First-principles data

A (110) film of Rh (about 8 Å thick) was studied in DFT-PBEsol, where its density of states N(E) averaged over approximately E$_F$ ± 0.2 eV equals 1.637 states/eV per atom.
Within DFT (r2SCAN), B substituting for C in siderite (FeCO3) (R-3c) (12.5% B) is found to have a density of states N(E) averaged over approximately E$_F$ ± 0.4 eV of 0.313 states/eV per atom, a degree of spin polarisation around E$_F$ of -100 %, a net spin magnetisation per cell of 33 μB and a largest local magnetic moment (spin contribution) of 3.796 μB.